rhombohedral Ga2O3 (R3m), Si_Ga (5-fold site), 1/14 substitution by MACE-MPA-0 (machine-learned potential) -> ΔE_sub -2.03 eV
hexagonal Co5W (P-62m), vanadium replacing tungsten, 1/6 substitution by MACE-MPA-0 (machine-learned potential) -> ΔE_sub -0.42 eV
stannite-type Cu2HgSe4Sn, Mg_Cu, 1/8 substitution by r2SCAN+rVV10+SOC -> ΔE_sub -1.49 eV
CoAlSi (P21/m), Cu substituting for Co, 1 in 12 by PBEsol -> ΔE_sub 1.29 eV
WMo3P6As2 (Cm), Sn substituting for P (site 2 of 6), 1 in 18 by r2SCAN -> ΔE_sub 2.35 eV
Bi2S2Se, As_Se in a sheet, 1/7 substitution by r2SCAN+D4 -> ΔE_sub 1.99 eV
tetragonal Al2Hf2Pt (P4/mbm), Ga_Al, 1/16 substitution by optB88-vdW (remark: doubtful: it includes the strain energy of another functional's geometry) -> ΔE_sub 0.06 eV
rhombohedral ordered Ba0.5Ca0.5 (R-3m), Y_Ca, 1/16 substitution by r2SCAN+SOC (remark: doubtful: it includes the strain energy of another functional's geometry) -> ΔE_sub 0.74 eV